Simulation summary

formula & case & theory & remark & result \\
\hline
bare W(110) & reaction [C6H6N]* + HfI4 → I* + [C6H6N]HfI3* at a full inhibitor layer of aniline (bound by aniline → C6H6N* + ½ H2; 2.7 per nm²), 1.48 nm² cell, gas at 10 Pa & transition-state theory on r2SCAN+rVV10 & not checked against measurements; from a constrained structure, not a true saddle; the top may be a constrained point on the way into the layer; with estimated vibrations & Arrhenius activation energy of the reaction from the adsorbed state at 250 °C 0.32 eV; log₁₀ of the Arrhenius prefactor for the surface reaction starting from the adsorbed state, in s⁻¹, at 250 °C 13.1; lg(k/s⁻¹) for the reaction starting from the adsorbed state, 250 °C 10.0; log10 k$_r$ (reverse reaction, k$_r$ in s⁻¹) at 250 °C 3.2; log10 of the site-normalised forward rate (s⁻¹) at 250 °C, reverse step neglected 3.9 \\
clean (100)-oriented TiN surface & reaction SiMe2(C2H4CF3)(NMe2) → C7H15F3NSi* + H* (by C-H scission, on the surface's metal atoms; SiMe2(C2H4CF3)(NMe2) = (dimethylamino)dimethyl(3,3,3-trifluoropropyl)silane), surface cell area 1.16 nm², p = 10 Pa & transition-state theory on optB88-vdW//r2SCAN+rVV10 & r2SCAN+rVV10 missed its lab check on sticking probabilities & Arrhenius activation energy of the reaction from the adsorbed state at 250 °C 1.38 eV; lg(k/s⁻¹) for the reaction starting from the adsorbed state, 250 °C -1.1; log10 k$_r$ (reverse reaction, k$_r$ in s⁻¹) at 250 °C 1.5; log10 of the reactive sticking probability at 250 °C -9.0 \\
amorphous HfO2 with 6.7 OH per nm² & reaction O-H* + Hf(NMe2)4 → O-Hf(NMe2)3* + HNMe2 (Hf(NMe2)4 = tetrakis(dimethylamido)hafnium) at a full inhibitor layer of 1-octanethiol (bound by OctSH + OH* → C8H17S* + H2O; 4.2 per nm²), less one molecule per cell,, 1.19 nm² cell & rev-vdW-DF2//r2SCAN+rVV10 & not checked against measurements; a surface atom is drawn up, over an unknown barrier; one patch of a glass that a learned potential made & energy change of reaction from isolated reactants to adsorbed products 0.56 eV \\
α-cristobalite SiO2(101) with 4.9 single silanols per nm² & reaction Ru(tmm)(CO)3 → Ru(tmm)(CO)2* + CO (Ru(tmm)(CO)3 = tricarbonyl(trimethylenemethane)ruthenium) at a full inhibitor layer of (dimethylamino)trimethylsilane (bound by SiMe3(NMe2) + H* → SiC3H9* + C2H7N; 2.5 per nm²), less one molecule per cell,, 1.63 nm² cell & ωB97M-V//r2SCAN+rVV10 & not checked against measurements & apparent barrier (transition state vs. separated reactants) 0.98 eV; transition-state energy relative to the adsorbed state 1.78 eV; ΔE$_{TS}$ = E$_{TS}$(with inhibitor) − E$_{TS}$(without inhibitor), best site on each surface -0.04 eV; energy change of reaction from isolated reactants to adsorbed products 0.46 eV; overall reaction energy, separated reactants to separated products 0.71 eV \\